Computed values

crystal; space group; theory; E_f [eV per atom]
WAl2Ba3O9; P-3m1; r²SCAN+D3(BJ); -3.10
Mo2W2TaC5; P3m1; r²SCAN; -0.24